{"compound": "stannite Cu₂ZnSiTe₄", "space_group": "I4̄2m, no. 121", "system": "In on the Si site (InSi), 1 out of 4", "method": "DFT-HSE06", "remark": "doubtful: it includes the strain energy of another functional's geometry", "substitution energy [eV]": -0.32}
{"compound": "Ti₇NbMo₂Ni₂", "space_group": "I4mm, no. 107", "method": "DFT-HSE06", "density of states within about 0.4 eV of the Fermi level [states/eV per atom]": 0.946, "energy of mixing from Ti4MoNi and Nb4MoNi in the P4/mmm structure [meV/atom]": 7.943}
{"compound": "ZrSe₃", "space_group": "P2₁/m, no. 11", "system": "B on the Se site (BSe) (site 3 of 3), 1 out of 24", "method": "GFN1-xTB (tight binding)", "density of states within about 0.4 eV of the Fermi level [states/eV per atom]": 0.279}
{"compound": "Heusler Co₂FeSi", "system": "Pd on the Si site (PdSi), 1 out of 8", "method": "DFT-r2SCAN", "net spin moment of the cell [μB]": 44.11, "largest spin moment on one atom [μB]": 3.015}
{"compound": "rocksalt MgSe", "method": "DFT-HSE06", "calculated band gap [eV]": 2.66, "experimental value": "MgSe (zinc blende, F-43m): band gap = 4.05 eV (300 K)"}
{"compound": "Zr₄InGeN₂", "space_group": "P6̄m2, no. 187", "method": "DFT-r2SCAN", "lattice constant a [Å]": 3.298, "lattice constant c [Å]": 14.16}
{"compound": "ordered Ta₀.₁₂₅Nb₀.₈₇₅", "space_group": "I4/mmm, no. 139", "system": "neutral vacant Ta site (VTa), tantalum-rich, 32 atoms/cell", "method": "DFT-HSE06", "remark": "doubtful: it includes the strain energy of another functional's geometry", "formation energy [eV]": 3.14}
{"compound": "(1 0 0) TiPt₇ surface", "space_group": "I4/mmm, no. 139", "system": "film thickness 3.9 Å", "method": "DFT-r2SCAN", "work function [eV]": 5.42}
{"compound": "L10 VIr", "space_group": "P4/mmm", "system": "Sn substituting for Ir, 1 in 16", "method": "DFT-r2SCAN", "lattice constant a [Å]": 2.737, "lattice constant c [Å]": 3.692, "mean distance from the doped site to its 12 nearest neighbours [Å]": 2.789, "change in volume per atom [%]": 1.365}
{"compound": "Ti₂TaNb₈", "system": "(001) slab, ≈12-Å-thick layer with the outermost Nb substituted by V, indices in the ordered crystal's lattice basis", "method": "DFT-r2SCAN", "net magnetic moment [μB per atom]": 0.40}
{"compound": "Hf₄ZrS₈Te₂", "system": "Cl on the S site (ClS) (site 2 of 4) in a sheet, 1 out of 24", "method": "WC", "calculated gap between filled and empty levels [eV]": 0.000}
{"compound": "monoclinic BaIrO₃", "space_group": "C2/m, no. 12", "system": "Sb on the Ir site (SbIr) (site 3 of 4), 1 out of 6", "method": "DFT-HSE06", "net spin moment of the cell [μB]": 2, "largest spin moment on one atom [μB]": 0.756}
{"compound": "Al₂GeSe", "space_group": "I4̄2d, no. 122", "system": "P on the Se site (PSe), 1 out of 10", "method": "DFT-r2SCAN", "substitution energy [eV]": 1.15}
{"compound": "Y₂Hf₂N₃", "space_group": "C2/m, no. 12", "method": "r2SCAN+SOC", "remark": "doubtful: it includes the strain energy of another functional's geometry", "formation energy [eV per atom]": -1.68}
{"compound": "ordered In₀.₂₅Ga₀.₇₅", "space_group": "I4/mmm, no. 139", "method": "DFT-PBEsol", "elastic constant C13 [GPa]": 48.09, "elastic constant C33 [GPa]": 61.62, "elastic constant C44 [GPa]": 2.39, "Poisson's ratio (Hill average)": 0.447}
{"compound": "(1 0 0) CaIrCoSi₂ surface", "space_group": "I4̄m2, no. 119", "system": "film thickness 4.0 Å", "method": "DFT-HSE06", "calculated band gap [eV]": 0.00}
{"compound": "alpha-quartz SiO2", "space_group": "P3221", "system": "(0001) surface, 9.1 Å film", "method": "PBEsol+D3(BJ)", "electron affinity [eV]": 4.53, "experimental value": "SiO2 (amorphous): electron affinity = 0.9 eV (300 K, approximate)"}
{"compound": "BiIn3Sb2Te9", "space_group": "Cm", "system": "sheet, 2 layers", "method": "HSE12s", "calculated smallest direct gap [eV]": 0.711}
{"compound": "BeCdSe₂", "space_group": "Pmc2₁, no. 26", "method": "DFT-PBEsol", "volume [Å³ per atom]": 21.9}
{"compound": "WPt₆In", "space_group": "P4/mmm, no. 123", "system": "neutral W-on-In antisite (WIn), 32 atoms/cell", "method": "MS1", "density of states within about 0.4 eV of the Fermi level [states/eV per atom]": 0.813}
{"compound": "(0 1 0) PtNi₅Al₆ surface", "space_group": "Cmmm, no. 65", "system": "film thickness 18.5 Å", "method": "r2SCAN+rVV10", "density of states within about 0.2 eV of the Fermi level [states/eV per atom]": 0.425}
{"compound": "SrAs₂S₆", "space_group": "P3̄1m, no. 162", "method": "rVV10", "remark": "doubtful: the gap is so narrow that the bands may be inverted", "mean electron effective mass [electron masses]": 0.44}
{"compound": "Sc4InGeC2", "space_group": "P-6m2", "system": "(11-20) surface, 4.9 Å film", "method": "DFT-r2SCAN", "surface energy [J/m²]": 1.55}
{"compound": "Ba₃ScNb₂O₉", "space_group": "P3̄m1, no. 164", "method": "AM05", "density of states within about 0.4 eV of the Fermi level [states/eV per atom]": 0.206}
{"compound": "CaY2As2", "space_group": "P4/mbm", "system": "(100) surface, 3.9 Å film", "method": "DFT-PBEsol", "density of states within about 0.2 eV of the Fermi level [states/eV per atom]": 1.624}
{"compound": "Pd3Au4Bi", "space_group": "I4/mmm", "system": "neutral Pd vacancy (next to 8 Au and 4 Bi), 32-atom cell, from the pure elements", "method": "DFT-HSE06", "remark": "doubtful: it includes the strain energy of another functional's geometry", "formation energy [eV]": 0.64}
{"compound": "HfFeCo₄", "space_group": "F4̄3m, no. 216", "system": "Au on the Co site (AuCo), 1 out of 16", "method": "DFT-r2SCAN", "substitution energy [eV]": 0.80}
{"compound": "Sr3Fe2SnO9", "space_group": "P-3m1", "method": "DFT-PBEsol", "formation energy [eV per atom]": -2.11}
{"compound": "BaSr3Sb2O", "space_group": "I4mm", "system": "(100) surface, 12.4 Å film", "method": "BLYP+D3", "work function [eV]": 1.71}
{"compound": "Ti₅Sn₃", "space_group": "P6₃/mcm, no. 193", "method": "TM", "density of states within about 0.4 eV of the Fermi level [states/eV per atom]": 0.902}
{"compound": "(112̄0) BaPt surface", "space_group": "P6₃/mmc, no. 194", "system": "film thickness 5.0 Å", "method": "SCAN+rVV10", "surface energy [J/m²]": 0.66}
{"compound": "MoNi₂Si₃", "space_group": "R3m, no. 160", "method": "DFT-r2SCAN", "lattice constant a [Å]": 3.742, "lattice constant c [Å]": 20.20, "density [g/cm³]": 6.051, "mean distance to the nearest neighbour [Å]": 2.319, "shortest distance between two atoms [Å]": 2.262}